Calculations on an unsaturated Si bond (backing atoms Ge, Ge, O) in the vicinity of the boundary between HfO2/SiO2 and Si0.75Ge0.25(001) constrained to the Si in-plane lattice parameter (0.4 Å into the Si0.75Ge0.25 from interface 4, the lower (001) face of Si0.75Ge0.25 against SiO2, total charge 0, reaction: Si• + HF → Si-F + H) with HISS (remark: one path at one site in one model; the molecule starts bonded to another atom; the released atom ends up bonded, not free; an end point may not be fully relaxed; the path dips below its start; not checked against measurements) yield an initial-state energy on the reaction path, measured from the bare neutral dangling bond and isolated HF of -0.66 eV.

Calculations on dangling bond on a germanium atom with two Ge and one O nearest neighbors, in the vicinity of the GeO2/Ge(001) interface (0.9 Å into the Ge from interface 1, total charge 0, reaction: Ge• + HF → Ge-F + H) with RPBE (remark: one path at one site in one model; an end point may not be fully relaxed; the path dips below its start; not checked against measurements) yield an initial-state energy on the reaction path, measured from the bare neutral dangling bond and isolated HF of 0.47 eV.

With LC-ωPBE, we obtain for a gallium dangling bond back-bonded to three nitrogen atoms near the interface of SiO2 on polar Al0.25Ga0.75N faces (0.6 Å into the Al0.25Ga0.75N from interface 1, the metal face, (0001), of Al0.25Ga0.75N against SiO2, total charge 0, reaction: among the atoms of Ga• + HF, a step that breaks F-H and forms Al-F and O-H) (remark: one path at one site in one model; an end point may not be fully relaxed; the start is hardly a minimum; not checked against measurements) an initial-state energy on the reaction path, measured from the bare neutral dangling bond and isolated HF of -0.46 eV.